Calculated properties

Compound  Symmetry  Theory  Magnetization M [Bohr magnetons per atom]  measured
monoclinic As1 Fe1 U1  #12  DFT-r2SCAN  0.00  -
orthorhombic Ga4 Ti11 Zn9  #65  DFT-r2SCAN  0.03  -
orthorhombic F8 Na2 Sr1 W1  #47  r2SCAN+U  0.17  -
Cu3Pt3S8  R-3m  DFT-r2SCAN  0.00  -
triclinic Ba2 Cu2 F12 Fe1  #2  r2SCAN+U  0.00  -
Rb2KUBr6  C2/m  r2SCAN+U  0.30  -
Ni2In-type EuH$_2$  -  DFT-r2SCAN  2.33  -
rhombohedral Ca3 Ni1 Pd2 Pt6  #166  DFT-r2SCAN  0.00  -
Ta5Mn  Cmmm  DFT-r2SCAN  0.00  -
cubic Co1 Cu1 Ge1 Ir1  #216  DFT-r2SCAN  0.00  -
Co3Ni2  R-3m  DFT-r2SCAN  1.38  Co0.6Ni0.4 (alloy, Fm-3m): saturation moment per atom 1.33 μB
L12 Co$_3$Pd  -  DFT-r2SCAN  1.52  -
monoclinic Ce3 Cs2 S6  #12  r2SCAN+rVV10  0.18  -
orthorhombic F5 Mg2 O2  #65  DFT-r2SCAN  0.11  -
triclinic Ce(H$_2$PO$_2$)$_3$·H$_2$O  #2  r2SCAN+rVV10  0.05  -
rhombohedral Br6 Hg1 Nb1 Rb2  #166  r2SCAN+rVV10  0.10  -